Simulation summary

Calculations on Nb-vacancy-assisted migration of Nb-site Ge in niobium (path: the lowest for long-range travel) with DFT (r2SCAN) (remark: an unconfirmed saddle; the same calculation in PBEsol missed its lab check) yield a migration volume (positive if pressure raises the barrier) of 2.0 Å^3, a biaxial strain sensitivity of the activation energy for migration, (110) plane, tension positive, signed minimum over orientations of -33 meV/%, a strain derivative of the migration barrier for biaxial strain in the (110) plane (tensile positive), maximum over orientations of 12 meV/% and a change in migration barrier per unit tensile strain, uniaxial stress along [100] of -7 meV/%. Calculations on H migration by the interstitial mechanism in hcp Co (P63/mmc) (path: the lowest for long-range travel) with DFT (PBEsol) (remark: a rival form or path lies close; the same calculation in RPBE missed its lab check) yield a migration volume (positive if pressure raises the barrier) of 1.1 Å^3, a biaxial strain sensitivity of the activation energy for migration, (001) plane, tension positive of -7 meV/%, a min. dE_m/dε over orientations (uniaxial stress ∥ [100], tensile ε > 0) of -19 meV/% and a highest change in migration barrier per unit tensile strain over all orientations, uniaxial stress along [100] of 6 meV/%. Calculations on Ge migration by the vacancy mechanism in diamond cubic Si (Fd-3m) (path: the lowest for long-range travel, on Si's site, paired with a vacancy of Si, charge 0) with DD-r²SCAN (remark: a rival form or path lies close; the same calculation in r2SCAN missed its lab check) yield a migration volume (positive if pressure raises the barrier) of -4.2 Å^3, a biaxial strain sensitivity of the activation energy for migration, (001) plane, tension positive of 33 meV/%, a min. dE_m/dε over orientations (uniaxial stress ∥ [110], tensile ε > 0) of -50 meV/% and a highest change in migration barrier per unit tensile strain over all orientations, uniaxial stress along [110] of 81 meV/%. With DFT (PBEsol), we obtain for diffusion of interstitial H in ruthenium (path: the lowest for long-range travel along one line) (remark: this method missed its lab check) a migration volume (positive if pressure raises the barrier) of 1.0 Å^3, a biaxial strain sensitivity of the activation energy for migration, (001) plane, tension positive of -79 meV/% and a change in migration barrier per unit tensile strain, uniaxial stress along [100] of -29 meV/%. With DFT (PBEsol), we obtain for Rh-vacancy-assisted migration of Rh-site Mg in rhodium metal (path: the lowest for long-range travel) (remark: this method missed its lab check) a migration volume (positive if pressure raises the barrier) of 2.7 Å^3, a biaxial strain sensitivity of the activation energy for migration, (111) plane, tension positive, signed minimum over orientations of -87 meV/%, a strain derivative of the migration barrier for biaxial strain in the (111) plane (tensile positive), maximum over orientations of -59 meV/%, a min. dE_m/dε over orientations (uniaxial stress ∥ [100], tensile ε > 0) of -139 meV/% and a highest change in migration barrier per unit tensile strain over all orientations, uniaxial stress along [100] of 59 meV/%. Calculations on Al-vacancy-assisted migration of Al-site Pd in aluminum (path: the lowest for long-range travel) with DFT (PBEsol) (remark: a rival form or path lies close; this method missed its lab check) yield a migration volume (positive if pressure raises the barrier) of 5.2 Å^3, a biaxial strain sensitivity of the activation energy for migration, (111) plane, tension positive, signed minimum over orientations of -51 meV/%, a strain derivative of the migration barrier for biaxial strain in the (111) plane (tensile positive), maximum over orientations of -9 meV/%, a min. dE_m/dε over orientations (uniaxial stress ∥ [100], tensile ε > 0) of -43 meV/% and a highest change in migration barrier per unit tensile strain over all orientations, uniaxial stress along [100] of 10 meV/%. With hybrid DFT (HSE06), we obtain for diffusion of interstitial In in monoclinic hafnia (path: the lowest for long-range travel within one plane, charge +1) (remark: a rival form or path lies close; not checked against measurements) a migration volume (positive if pressure raises the barrier) of 5.9 Å^3, a biaxial strain sensitivity of the activation energy for migration, (001) plane, tension positive of -132 meV/% and a change in migration barrier per unit tensile strain, uniaxial stress along [100] of -62 meV/%. Calculations on Si-vacancy-assisted migration of Si-site Bi in 4H-silicon carbide (P63mc, hexagonal) (path: the lowest for long-range travel within one plane, charge +1) with DFT (r2SCAN) (remark: a rival form or path lies close; not checked against measurements) yield a migration volume (positive if pressure raises the barrier) of 11.6 Å^3. With DFT (PBEsol), we obtain for Ti-vacancy-assisted migration of Ti-site Re in hcp titanium (path: the lowest for long-range travel within one plane) (remark: a rival form or path lies close; this method missed its lab check) a migration volume (positive if pressure raises the barrier) of -0.7 Å^3, a biaxial strain sensitivity of the activation energy for migration, (001) plane, tension positive of 4 meV/%, a min. dE_m/dε over orientations (uniaxial stress ∥ [100], tensile ε > 0) of -37 meV/% and a highest change in migration barrier per unit tensile strain over all orientations, uniaxial stress along [100] of 65 meV/%. Calculations on S-vacancy-assisted migration of S-site O in zincblende zinc sulphide (F-43m, cubic) (path: the lowest for long-range travel, charge 0) with DFT (r2SCAN) (remark: a rival form or path lies close; not checked against measurements) yield a migration volume (positive if pressure raises the barrier) of 40.3 Å^3, a biaxial strain sensitivity of the activation energy for migration, (001) plane, tension positive, signed minimum over orientations of -221 meV/%, a strain derivative of the migration barrier for biaxial strain in the (001) plane (tensile positive), maximum over orientations of -105 meV/%, a min. dE_m/dε over orientations (uniaxial stress ∥ [110], tensile ε > 0) of -147 meV/% and a highest change in migration barrier per unit tensile strain over all orientations, uniaxial stress along [110] of -41 meV/%. With DFT (PBEsol), we obtain for diffusion of interstitial N in body-centered cubic tantalum (path: the lowest for long-range travel) (remark: this method missed its lab check) a migration volume (positive if pressure raises the barrier) of 2.4 Å^3, a biaxial strain sensitivity of the activation energy for migration, (110) plane, tension positive, signed minimum over orientations of -45 meV/%, a strain derivative of the migration barrier for biaxial strain in the (110) plane (tensile positive), maximum over orientations of 2 meV/%, a min. dE_m/dε over orientations (uniaxial stress ∥ [100], tensile ε > 0) of -29 meV/% and a highest change in migration barrier per unit tensile strain over all orientations, uniaxial stress along [100] of 34 meV/%. With hybrid DFT (HSE06), we obtain for Li migration by the interstitial mechanism in cubic Sc2O3 (Ia-3) (path: the lowest for long-range travel, charge +1) (remark: a rival form or path lies close; not checked against measurements) a migration volume (positive if pressure raises the barrier) of 0.0 Å^3, a biaxial strain sensitivity of the activation energy for migration, (001) plane, tension positive, signed minimum over orientations of -6 meV/%, a strain derivative of the migration barrier for biaxial strain in the (001) plane (tensile positive), maximum over orientations of 6 meV/%, a min. dE_m/dε over orientations (uniaxial stress ∥ [110], tensile ε > 0) of -36 meV/% and a highest change in migration barrier per unit tensile strain over all orientations, uniaxial stress along [110] of 41 meV/%. Calculations on Mo-vacancy-assisted migration of Mo-site Ru in molybdenum (path: the lowest for long-range travel) with DFT (r2SCAN) (remark: a rival form or path lies close; the same calculation in PBEsol missed its lab check) yield a migration volume (positive if pressure raises the barrier) of 0.0 Å^3, a biaxial strain sensitivity of the activation energy for migration, (110) plane, tension positive, signed minimum over orientations of -59 meV/%, a strain derivative of the migration barrier for biaxial strain in the (110) plane (tensile positive), maximum over orientations of 32 meV/%, a min. dE_m/dε over orientations (uniaxial stress ∥ [100], tensile ε > 0) of -18 meV/% and a highest change in migration barrier per unit tensile strain over all orientations, uniaxial stress along [100] of 9 meV/%. With DFT (r2SCAN), we obtain for Pt migration by the vacancy mechanism in fluorite-type CoSi2 (Fm-3m) (path: the lowest for long-range travel, on Co's site, paired with a vacancy of Co) (remark: a rival form or path lies close; not checked against measurements) a migration volume (positive if pressure raises the barrier) of 6.6 Å^3, a biaxial strain sensitivity of the activation energy for migration, (001) plane, tension positive, signed minimum over orientations of -95 meV/%, a strain derivative of the migration barrier for biaxial strain in the (001) plane (tensile positive), maximum over orientations of -7 meV/%, a min. dE_m/dε over orientations (uniaxial stress ∥ [100], tensile ε > 0) of -56 meV/% and a highest change in migration barrier per unit tensile strain over all orientations, uniaxial stress along [100] of -2 meV/%. With DFT (PBEsol), we obtain for diffusion of interstitial He in germanium (path: the lowest for long-range travel, charge 0) (remark: the same calculation in r2SCAN missed its lab check) a migration volume (positive if pressure raises the barrier) of 2.6 Å^3, a biaxial strain sensitivity of the activation energy for migration, (001) plane, tension positive of -13 meV/%, a min. dE_m/dε over orientations (uniaxial stress ∥ [110], tensile ε > 0) of -22 meV/% and a highest change in migration barrier per unit tensile strain over all orientations, uniaxial stress along [110] of 10 meV/%. With DFT (r2SCAN), we obtain for Cu-vacancy-assisted migration of Cu-site Ru in copper (path: the lowest for long-range travel) (remark: a rival form or path lies close; the same calculation in PBEsol missed its lab check) a migration volume (positive if pressure raises the barrier) of 1.1 Å^3, a biaxial strain sensitivity of the activation energy for migration, (111) plane, tension positive, signed minimum over orientations of -38 meV/%, a strain derivative of the migration barrier for biaxial strain in the (111) plane (tensile positive), maximum over orientations of 9 meV/%, a min. dE_m/dε over orientations (uniaxial stress ∥ [100], tensile ε > 0) of -75 meV/% and a highest change in migration barrier per unit tensile strain over all orientations, uniaxial stress along [100] of 35 meV/%. Calculations on diffusion of interstitial Ti in gallium arsenide (path: the lowest for long-range travel, charge +1) with hybrid DFT (HSE06) (remark: the same calculation in r2SCAN missed its lab check) yield a migration volume (positive if pressure raises the barrier) of 11.5 Å^3, a biaxial strain sensitivity of the activation energy for migration, (001) plane, tension positive, signed minimum over orientations of -62 meV/%, a strain derivative of the migration barrier for biaxial strain in the (001) plane (tensile positive), maximum over orientations of -55 meV/%, a min. dE_m/dε over orientations (uniaxial stress ∥ [110], tensile ε > 0) of -56 meV/% and a highest change in migration barrier per unit tensile strain over all orientations, uniaxial stress along [110] of 2 meV/%. With RPBE, we obtain for diffusion of interstitial N in C54 titanium disilicide (path: the lowest for long-range travel along one line) (remark: a rival form or path lies close; not checked against measurements) a migration volume (positive if pressure raises the barrier) of -0.1 Å^3, a biaxial strain sensitivity of the activation energy for migration, (001) plane, tension positive of -43 meV/% and a change in migration barrier per unit tensile strain, uniaxial stress along [100] of -33 meV/%. Calculations on Br migration by the interstitial mechanism in HfZrO4 (Pc) (an ordered alloy, path: the lowest for long-range travel along one line, charge +1) with DFT (r2SCAN) (remark: a rival form or path lies close; not checked against measurements) yield a migration volume (positive if pressure raises the barrier) of -1.4 Å^3, a biaxial strain sensitivity of the activation energy for migration, (001) plane, tension positive of 121 meV/% and a change in migration barrier per unit tensile strain, uniaxial stress along [100] of 33 meV/%. Calculations on F migration by the interstitial mechanism in Pt (Fm-3m) (path: the lowest for long-range travel) with RPBE (remark: the same calculation in PBEsol missed its lab check) yield a migration volume (positive if pressure raises the barrier) of 1.0 Å^3, a biaxial strain sensitivity of the activation energy for migration, (111) plane, tension positive, signed minimum over orientations of -96 meV/%, a strain derivative of the migration barrier for biaxial strain in the (111) plane (tensile positive), maximum over orientations of 74 meV/%, a min. dE_m/dε over orientations (uniaxial stress ∥ [100], tensile ε > 0) of -9 meV/% and a highest change in migration barrier per unit tensile strain over all orientations, uniaxial stress along [100] of 10 meV/%. Calculations on Cl migration by the interstitial mechanism in wurtzite GaN (P63mc) (path: the lowest for long-range travel within one plane, charge -1) with DFT (PBEsol) (remark: a rival form or path lies close; not checked against measurements) yield a migration volume (positive if pressure raises the barrier) of 4.9 Å^3, a biaxial strain sensitivity of the activation energy for migration, (001) plane, tension positive of -155 meV/%, a min. dE_m/dε over orientations (uniaxial stress ∥ [100], tensile ε > 0) of -62 meV/% and a highest change in migration barrier per unit tensile strain over all orientations, uniaxial stress along [100] of -31 meV/%. Calculations on In-vacancy-assisted migration of In-site Zr in bixbyite indium(III) oxide (Ia-3, cubic) (path: the lowest for long-range travel, charge -2) with DFT (PBEsol) (remark: a rival form or path lies close; not checked against measurements) yield a migration volume (positive if pressure raises the barrier) of -3.9 Å^3, a biaxial strain sensitivity of the activation energy for migration, (001) plane, tension positive, signed minimum over orientations of -94 meV/%, a strain derivative of the migration barrier for biaxial strain in the (001) plane (tensile positive), maximum over orientations of 149 meV/%, a min. dE_m/dε over orientations (uniaxial stress ∥ [110], tensile ε > 0) of -62 meV/% and a highest change in migration barrier per unit tensile strain over all orientations, uniaxial stress along [110] of 111 meV/%. Calculations on Ni migration by the vacancy mechanism in Ni (Fm-3m) (path: a nearest-neighbour hop) with DFT (PBEsol) (remark: the same calculation in RPBE missed its lab check) yield a migration volume (positive if pressure raises the barrier) of 1.6 Å^3, a biaxial strain sensitivity of the activation energy for migration, (111) plane, tension positive of -33 meV/%, a min. dE_m/dε over orientations (uniaxial stress ∥ [100], tensile ε > 0) of -85 meV/% and a highest change in migration barrier per unit tensile strain over all orientations, uniaxial stress along [100] of 33 meV/%. With DFT (PBEsol), we obtain for diffusion of interstitial H in titanium nitride (path: the lowest for long-range travel) (remark: a rival form or path lies close; not checked against measurements) a migration volume (positive if pressure raises the barrier) of 0.1 Å^3, a biaxial strain sensitivity of the activation energy for migration, (001) plane, tension positive of -3 meV/% and a change in migration barrier per unit tensile strain, uniaxial stress along [100] of -1 meV/%.